| crystal | space group | case | method | remark | result |
|---|---|---|---|---|---|
| hydroxyl-covered m-HfO2(-111) with terminal OH at 2.3/nm², bridging OH at 2.3/nm² and H2O at 2.3/nm² | - | surface Hf atom (bonded to 7 O; 2.0 Å below the adsorbate-free surface's top heavy atom) beside reacted HCl (split into Cl (on Hf) and H (on O)), 0.76 nm⁻² coverage | r²SCAN on r²SCAN+rVV10 geometries | other products may be lower | Bader atomic charge q(Hf) in the electronic ground state 2.68 e; Bader charge of Hf with the core hole (hole charge included) 2.83 e |
| cubic Y2O3 | Ia-3 | hafnium-vacancy pair (Hf_Y–Vac_O), charge +1, on the Y site with 6 O at 2.25 to 2.33 Å, atom: Hf with 5 O at 2.07 to 2.19 Å, part of the defect | r2SCAN | the vacancy's electrons may be shared out unevenly | ground-state q_Bader(Hf) 1.68 e |